[HSE06 on r²SCAN geometries] a-InGaZnO (In:Ga:Zn = 4:1:1), In atom (bonded to 6 O; 2.79 Å from the defect) at interstitial H (charge +1; as a hydroxyl; nearest metals Ga at 2.6 Å, In at 2.6 Å, In at 2.8 Å, In at 3.0 Å and In at 3.3 Å) (remark: such values missed their lab check, which had only other elements; a learned potential made the glass; the structure isn't a minimum in HSE06; includes a lasting rearrangement of the glass): ¹¹⁵In NMR quadrupolar coupling parameter C_Q = -169 MHz
[r²SCAN with semicore states] amorphous In₂O₃ (a-In₂O₃), In atom (bonded to 6 O at 2.14 to 2.19 Å), pristine structure from quench run 7 (remark: such values missed their lab check, which had only other elements; a learned potential made the glass): ¹¹⁵In NMR quadrupolar coupling parameter C_Q = 84 MHz
[LAK on r²SCAN geometries] a-InGaZnO (In:Ga:Zn = 3:2:1), In atom (bonded to 5 O; to 6 O without the defect; 3.59 Å from the defect) at an O vacancy with one H 3.5 Å away (charge -1; as H on metal; the missing O was bonded to 1 Ga and 3 Zn; the metals nearest to the vacant site are Zn at 1.5 Å, Ga at 1.7 Å, Zn at 2.0 Å, In at 3.3 Å and Ga at 3.5 Å) (remark: such values missed their lab check, which had only other elements; a learned potential made the glass; metals trap two of the electrons, and in HSE06 such forms are almost never as stable as charge +1; the sign means little, as η is near 1): ¹¹⁵In NMR quadrupolar coupling parameter C_Q = 351 MHz
[LAK on r²SCAN geometries] non-crystalline In-Zn oxide of metal composition In:Zn = 5:1, In atom (bonded to 6 O; 3.67 Å from the defect) at an O vacancy holding one H (charge +1; as H on metal; the missing O was bonded to 2 In and 1 Zn; nearest metals Zn at 1.9 Å, In at 2.2 Å, In at 2.6 Å, Zn at 2.7 Å and In at 3.3 Å) (remark: such values missed their lab check, which had only other elements; a learned potential made the glass; includes a lasting rearrangement of the glass): ¹¹⁵In NMR quadrupolar coupling parameter C_Q = 106 MHz
[LAK on r²SCAN geometries] amorphous In-Ga-Zn oxide (In:Ga:Zn = 5:1:6), In atom (bonded to 6 O; 3.95 Å from the defect) at an O vacancy holding one H (charge -1; as H on metal; the missing O was bonded to 4 In; nearest metals In at 1.5 Å, In at 2.1 Å, In at 2.2 Å, In at 2.5 Å and Zn at 3.7 Å) (remark: such values missed their lab check, which had only other elements; a learned potential made the glass; it may ionize in a larger cell; metals trap two of the electrons, and in HSE06 such forms are almost never as stable as charge +1): ¹¹⁵In NMR quadrupolar coupling parameter C_Q = 167 MHz
[HSE06 on r²SCAN geometries] a-InGaZnO (In:Ga:Zn = 2:1:1), In atom (bonded to 5 O; 3.65 Å from the defect) at an O vacancy with one H 2.3 Å away (charge -1; as H on metal; the missing O was bonded to 1 In and 2 Ga; the metals nearest to the vacant site are Ga at 1.7 Å, In at 1.7 Å, Ga at 2.2 Å, Zn at 3.2 Å and In at 3.2 Å) (remark: such values missed their lab check, which had only other elements; a learned potential made the glass; it may ionize in a larger cell; metals trap two of the electrons, and in HSE06 such forms are almost never as stable as charge +1): ¹¹⁵In NMR quadrupolar coupling parameter C_Q = -363 MHz
[LAK on r²SCAN geometries] amorphous In-Ga-Zn oxide (In:Ga:Zn = 2:3:1), In atom (bonded to 5 O at 2.11 to 2.26 Å), defect-free, quenched sample 6 (remark: such values missed their lab check, which had only other elements; a learned potential made the glass; the sign means little, as η is near 1): ¹¹⁵In NMR quadrupolar coupling parameter C_Q = 155 MHz
[r²SCAN with semicore states] amorphous In-Ga oxide (In:Ga = 2:1), In atom (bonded to 6 O at 2.07 to 2.36 Å), defect-free, quenched sample 7 (remark: such values missed their lab check, which had only other elements; a learned potential made the glass): ¹¹⁵In NMR quadrupolar coupling parameter C_Q = 330 MHz
[DFT (r2SCAN)] non-crystalline In-Ga oxide of metal composition In:Ga = 1:1, In atom (bonded to 6 O; 3.71 Å from the defect) at interstitial H (charge -1; as H on metal; nearest metals Ga at 1.6 Å, In at 2.0 Å, Ga at 2.7 Å, In at 2.7 Å and Ga at 3.3 Å) (remark: such values missed their lab check, which had only other elements; a learned potential made the glass; usually not the lowest form at this charge): ¹¹⁵In NMR quadrupolar coupling parameter C_Q = -424 MHz, EFG asymmetry parameter η = 0.19
[DFT (r2SCAN)] a-InGaZnO (In:Ga:Zn = 2:1:3), In atom (bonded to 4 O and 1 H; to 5 O without the defect; 2.07 Å from the defect) at interstitial H (charge -1; as H on metal; nearest metals Ga at 1.6 Å, In at 2.1 Å, In at 2.9 Å, Zn at 3.4 Å and Ga at 3.7 Å) (remark: such values missed their lab check, which had only other elements; a learned potential made the glass; usually not the lowest form at this charge; includes a lasting rearrangement of the glass; the sign means little, as η is near 1): ¹¹⁵In NMR quadrupolar coupling parameter C_Q = 166 MHz, EFG asymmetry parameter η = 0.99
[LAK on r²SCAN geometries] non-crystalline In-Ga oxide of metal composition In:Ga = 1:2, In atom (with a share of the trapped electrons; neighbours O at 2.10, 2.38 and 2.54 Å; nearest metal Ga at 3.04 Å; 2.52 Å from the defect) at an O vacancy holding one H (charge -1; as H on metal; the missing O was bonded to 1 In and 3 Ga; nearest metals Ga at 1.7 Å, Ga at 1.9 Å, Ga at 2.2 Å, In at 2.5 Å and Ga at 3.4 Å) (remark: such values missed their lab check, which had only other elements; a learned potential made the glass; it may ionize in a larger cell; metals trap two of the electrons, and in HSE06 such forms are almost never as stable as charge +1): ¹¹⁵In NMR quadrupolar coupling parameter C_Q = -398 MHz, EFG asymmetry parameter η = 0.34
[DFT (r2SCAN)] non-crystalline In-Zn oxide of metal composition In:Zn = 2:1, In atom (neighbours O at 2.12, 2.16, 2.16 and 2.20 Å; H at 1.82 Å; nearest metal In at 3.24 Å; 1.82 Å from the defect) at an O vacancy holding two H (charge 0; as two H on metals; the missing O was bonded to 4 In; nearest metals In at 1.7 Å, In at 2.4 Å, In at 2.4 Å, In at 2.8 Å and Zn at 3.7 Å) (remark: such values missed their lab check, which had only other elements; a learned potential made the glass; includes a lasting rearrangement of the glass): ¹¹⁵In NMR quadrupolar coupling parameter C_Q = 197 MHz, EFG asymmetry parameter η = 0.68
[LAK on r²SCAN geometries] a-InGaZnO (In:Ga:Zn = 10:1:1), In atom (bonded to 5 O; 3.48 Å from the defect) at an O vacancy holding one H (charge -1; as H on metal; the missing O was bonded to 4 In; nearest metals In at 1.7 Å, In at 1.9 Å, In at 2.6 Å, In at 2.6 Å and In at 4.0 Å) (remark: such values missed their lab check, which had only other elements; a learned potential made the glass; it may ionize in a larger cell; metals trap two of the electrons, and in HSE06 such forms are almost never as stable as charge +1): ¹¹⁵In NMR quadrupolar coupling parameter C_Q = 139 MHz
[DFT (r2SCAN)] non-crystalline In-Zn oxide of metal composition In:Zn = 1:3, In atom (bonded to 6 O; 3.56 Å from the defect) at an O vacancy (charge +2; the missing O was bonded to 2 In and 2 Zn; nearest metals In at 2.4 Å, In at 2.5 Å, Zn at 2.5 Å, Zn at 2.9 Å and Zn at 2.9 Å) (remark: such values missed their lab check, which had only other elements; a learned potential made the glass): ¹¹⁵In NMR quadrupolar coupling parameter C_Q = -288 MHz, EFG asymmetry parameter η = 0.56
[DFT (r2SCAN)] a-InGaZnO (In:Ga:Zn = 5:1:3), In atom (bonded to 6 O; 3.25 Å from the defect) at an O vacancy (charge +2; the missing O was bonded to 2 In and 2 Zn; nearest metals In at 2.1 Å, Zn at 2.4 Å, In at 2.6 Å, Zn at 2.8 Å and Zn at 2.8 Å) (remark: such values missed their lab check, which had only other elements; a learned potential made the glass; includes a lasting rearrangement of the glass): ¹¹⁵In NMR quadrupolar coupling parameter C_Q = -173 MHz, EFG asymmetry parameter η = 0.80
[LAK on r²SCAN geometries] non-crystalline In-Ga oxide of metal composition In:Ga = 3:1, In atom (bonded to 5 O at 2.05 to 2.14 Å), pristine structure from quench run 8 (remark: such values missed their lab check, which had only other elements; a learned potential made the glass): ¹¹⁵In NMR quadrupolar coupling parameter C_Q = -99 MHz
[LAK on r²SCAN geometries] amorphous In-Zn oxide (In:Zn = 1:1), In atom (bonded to 6 O at 2.08 to 2.27 Å), defect-free, quenched sample 7 (remark: such values missed their lab check, which had only other elements; a learned potential made the glass): ¹¹⁵In NMR quadrupolar coupling parameter C_Q = -212 MHz
[HSE06 on r²SCAN geometries] amorphous In-Zn oxide (In:Zn = 1:2), In atom (with a share of the trapped electrons; neighbours O at 2.16, 2.21, 2.23 and 2.26 Å; nearest metal Zn at 2.63 Å; 2.59 Å from the defect) at interstitial H (charge -1; as a hydroxyl; nearest metals Zn at 2.4 Å, Zn at 2.4 Å, Zn at 2.4 Å, Zn at 2.4 Å and In at 2.5 Å) (remark: such values missed their lab check, which had only other elements; a learned potential made the glass; it may ionize in a larger cell; metals trap two of the electrons, and in HSE06 such forms are almost never as stable as charge +1): ¹¹⁵In NMR quadrupolar coupling parameter C_Q = -355 MHz, EFG asymmetry parameter η = 0.49
[DFT (r2SCAN)] low-density amorphous structure of InGaZnO₄ at 5.53 grams per cubic centimetre, In atom (bonded to 6 O; 3.33 Å from the defect) at two interstitial H from a split H2 (charge 0; as one H on metal and a hydroxyl; the metals nearest to either H are Zn at 1.6 Å, Ga at 2.4 Å, Zn at 2.5 Å, Ga at 2.6 Å and Zn at 2.7 Å) (remark: such values missed their lab check, which had only other elements; a learned potential made the glass): ¹¹⁵In NMR quadrupolar coupling parameter C_Q = 138 MHz, EFG asymmetry parameter η = 0.81
[LAK on r²SCAN geometries] non-crystalline In-Zn oxide of metal composition In:Zn = 1:5, In atom (bonded to 5 O at 2.10 to 2.21 Å), pristine structure from quench run 4 (remark: such values missed their lab check, which had only other elements; a learned potential made the glass): ¹¹⁵In NMR quadrupolar coupling parameter C_Q = 259 MHz
[HSE06 on r²SCAN geometries] a-InGaZnO (In:Ga:Zn = 3:1:1), In atom (bonded to 5 O; to 6 O without the defect; 2.62 Å from the defect) at an O vacancy holding one H (charge +1; as H on metal; the missing O was bonded to 4 In; nearest metals In at 2.1 Å, In at 2.2 Å, In at 2.6 Å, In at 2.6 Å and In at 3.7 Å) (remark: such values missed their lab check, which had only other elements; a learned potential made the glass): ¹¹⁵In NMR quadrupolar coupling parameter C_Q = -212 MHz
[HSE06 on r²SCAN geometries] amorphous In-Ga-Zn oxide (In:Ga:Zn = 1:1:2), In atom (bonded to 5 O; 3.78 Å from the defect) at an O vacancy holding two H (charge 0; as two H on metals; the missing O was bonded to 1 Ga and 2 Zn; nearest metals Ga at 1.9 Å, Zn at 1.9 Å, Zn at 2.1 Å, Zn at 3.1 Å and Ga at 3.3 Å) (remark: such values missed their lab check, which had only other elements; a learned potential made the glass): ¹¹⁵In NMR quadrupolar coupling parameter C_Q = 200 MHz
[DFT (r2SCAN)] a-InGaZnO (In:Ga:Zn = 4:2:3), In atom (bonded to 4 O and 1 H; to 4 O without the defect; 2.03 Å from the defect) at an O vacancy holding one H (charge -1; as H on metal; the missing O was bonded to 2 In and 2 Zn; nearest metals In at 1.7 Å, In at 2.1 Å, Zn at 2.3 Å, Zn at 2.3 Å and In at 3.2 Å) (remark: such values missed their lab check, which had only other elements; a learned potential made the glass; metals trap two of the electrons, and in HSE06 such forms are almost never as stable as charge +1): ¹¹⁵In NMR quadrupolar coupling parameter C_Q = -341 MHz, EFG asymmetry parameter η = 0.42
[LAK on r²SCAN geometries] a-InGaZnO (In:Ga:Zn = 1:4:1), In atom (bonded to 5 O; 3.99 Å from the defect) at an O vacancy (charge +2; the missing O was bonded to 3 Ga; nearest metals Ga at 2.4 Å, Ga at 2.8 Å, Ga at 2.9 Å, Ga at 3.2 Å and Ga at 3.3 Å) (remark: such values missed their lab check, which had only other elements; a learned potential made the glass; includes a lasting rearrangement of the glass): ¹¹⁵In NMR quadrupolar coupling parameter C_Q = 103 MHz
[LAK on r²SCAN geometries] a-InGaZnO (In:Ga:Zn = 3:1:2), In atom (bonded to 6 O; 2.69 Å from the defect) at interstitial H (charge -1; as a hydroxyl; nearest metals Ga at 2.3 Å, Zn at 2.6 Å, In at 2.7 Å, Ga at 2.8 Å and In at 2.8 Å) (remark: such values missed their lab check, which had only other elements; a learned potential made the glass; it may ionize in a larger cell; metals trap two of the electrons, and in HSE06 such forms are almost never as stable as charge +1): ¹¹⁵In NMR quadrupolar coupling parameter C_Q = -210 MHz